DFT results

Within r2SCAN, HfVO4 [Pc] (spins alternating (001) planes) is found to have a calculated lowest direct bandgap of 0.809 eV. Within LDA, trigonal Ge2ScGaS5 [P3m1, No. 156] (remark: doubtful: the gap is so narrow that the bands may be crossed or inverted) is found to have a calculated lowest direct bandgap of 0.780 eV.